At the BEEF-vdW on rev-vdW-DF2 geometries level, an ordered monolayer of the alkyne C12H5F17 (Si-H* + R-C≡CH → Si-CH=CHR*, R = 1H,1H,2H,2H-perfluorodecyl) on Si(110), with one H on each top Si atom (remark: not checked against measurements; a small difference, which magnifies errors) shows a grafting energy per additional molecule between grafting densities of 2.39 and 3.19 nm⁻² (negative = favourable) of -2.6 eV. According to BEEF-vdW on rev-vdW-DF2 geometries, an ordered monolayer of the amine C8H19N (R-NH2 → RNH2*, R = octyl) on pristine NiAl(110) (remark: not checked against measurements; a small difference, which magnifies errors) has a grafting energy per additional molecule between grafting densities of 3.46 and 4.33 nm⁻² (negative = favourable) of -1.5 eV.